{"formula": "an intermediate of the gas-phase ligand exchange MoHCl4 + BH3 → MoH2Cl3 + BH2Cl", "case": "doublet, with both the old and the new bonds, off the path", "xc": "ωB97X-V", "r(Mo–B) for the extra bond linking the two reactants [Å]": 2.57, "Mayer bond order of the additional Mo–B bond between the two reactants": 0.23, "overall charge on the first reactant's atoms by Hirshfeld (stockholder) partitioning [e]": 0.15, "net spin population on the first reactant fragment": 0.99}